Simulation summary

| crystal | space group | functional | highest polar longitudinal optical phonon frequency [cm⁻¹] |
|---|---|---|---|
| triclinic Nb3FeBi6O18 | P1 | r2SCAN+U and HSE06 | 875 |